DFT results

## La2Ag3CuSn4 (space group P-4m2)
GGA-PBEsol results
cell length a: 4.543 Å
unit-cell parameter c: 11.26 Å

## CaZnOS (space group P63mc), (11-20) surface, 9.3 Å film
LDA results
conduction band minimum below the vacuum level: 2.71 eV

## Ga₅AlP₅As (space group P3m1, No. 156)
r²SCAN results
computed widest DOS gap near the Fermi level E_F: 1.445 eV
computed gap between the highest occupied and lowest unoccupied levels: 1.445 eV

## Ta₁₆AlGa (space group C2/m, No. 12)
PET-MAD-S 1.6 (machine-learned potential) results
K_0: 152 GPa